crystal	case	theory	remark	stable charge with the Fermi level at the VBM of Si0.75Ge0.25 [e]	stable charge with the Fermi level at the CBM of Si0.75Ge0.25 [e]
a Si vacancy with added H near the interface of pseudomorphic Si0.75Ge0.25 on Si(001)	3.4 Å into the Si0.75Ge0.25 from interface 1	DFT (r2SCAN)	one site in one model; shallow levels aren't counted	0.00	-1
Si vacancy with added 2 H near the interface of SiO<sub>2</sub> on Si<sub>0.75</sub>Ge<sub>0.25</sub>(001) strained to Si	at a depth of 3.5 Å in the Si<sub>0.75</sub>Ge<sub>0.25</sub> from interface 1	TASK	one site in one model; shallow levels aren't counted	0.00	-2